First-principles data

DFT (LDA) run on Ba2 O9 Sr1 Ti3 [P4mm, No. 99], neutral titanium vacancy defect (site 2 of 3), 30 atoms/cell finished: mean outward relaxation of the nearest neighbours around the defect = 0.117 angstrom, greatest distance moved by any host atom = 0.201 angstrom
DFT-PBEsol run on Al2 N5 Sc2 Y1 [R3m, No. 160], neutral scandium vacancy defect (site 2 of 2), 40 atoms/cell finished: mean outward relaxation of the nearest neighbours around the defect = 0.106 angstrom, greatest distance moved by any host atom = 0.134 angstrom